First-principles data

formula	space group	system	functional	remark	result	measured
Pt2NiAgCo8	P2/m, #10	-	DFT (LDA)	-	magnetic moment 1.2 μB/atom	-
MoCu3S4	P-43m, #215	-	DFT-r2SCAN	-	volume 20 Å³/atom	-
TiMnIrRu	P4/nmm	-	DFT-HSE06	-	density of states within about 0.4 eV of the Fermi level 0.389 states/eV per atom; spin polarisation near the Fermi level 52.22 %; largest spin moment on one atom 4.181 μB	-
ScInSe3	P2/m	-	MN12-SX	-	calculated smallest direct gap 0.573 eV	-
Ag2CdS2	P21/c, #14	-	DFT-PBEsol	-	calculated smallest direct gap 0.206 eV	-
LuNi3Si2	P6/mmm, #191	-	vdW-DF-C09	-	density of states within about 0.2 eV of the Fermi level 0.673 states/eV per atom	-
Zn2TiO4	P4322	+1.5% biaxial strain in the (001) plane, other dimensions held	DFT-r2SCAN	doubtful	hole mass (harmonic mean over directions) 2.112 m_e	-
Ta4Ir5As5	I-4, #82	-	DFT-HSE06	-	calculated band gap 1.4 eV	-
HfMo3C2N2	C2/m	-	HISS	-	density of states within about 0.2 eV of the Fermi level 0.078 states/eV per atom	-
RuCoNi2Si8	R-3m, #166	at 6 GPa	PET-MAD-S 1.6 (machine-learned potential)	-	volume 13 Å³/atom	-
HfIr3	Pm-3m, #221	-	DFT-PBEsol	-	calculated band gap 0.0 eV	-
L21 AuAgZn2	-	-	DFT-r2SCAN	-	bulk modulus 122 GPa	-
PbSnS2	Amm2, #38	+0.5% biaxial strain in the (001) plane	r2SCAN+rVV10	-	lattice constant a 4.168 Å; lattice constant b 4.122 Å; lattice constant c 11.62 Å; density 6.489 g/cm³; mean distance to the nearest neighbour 2.631 Å; shortest distance from S to its first shell of neighbours 2.522 Å	unstrained PbSnS2 (teallite, GeS type, Pnma): density 6.501 g/cm³ (298 K, X-ray diffraction)
MnFe2Sn	P4/mmm, #123	-	SevenNet-0 (machine-learned potential)	doubtful: it relaxed to a cell whose proportions differ from the given one's by over 8%	shear modulus (Hill average) 15.13 GPa; Young's modulus (Hill average) 43.57 GPa; highest zone-centre vibration of the computed cell 234.7 cm⁻¹; Poisson's ratio (Hill average) 0.440; longitudinal speed of sound in a polycrystal 4.043 km/s; transverse speed of sound in a polycrystal 1.325 km/s	-
GeSc2Se2Te2	R-3m	-	PET-OMAD-S (machine-learned potential)	-	elastic constant C11 41.30 GPa; elastic constant C12 26.44 GPa; elastic constant C13 5.49 GPa; elastic constant C33 20.92 GPa; elastic constant C44 -0.22 GPa	-
Cd2SeTe	Pmn21, #31	-	PET-MAD-S 1.6+D3(BJ) (machine-learned potential)	-	bulk modulus 44 GPa	-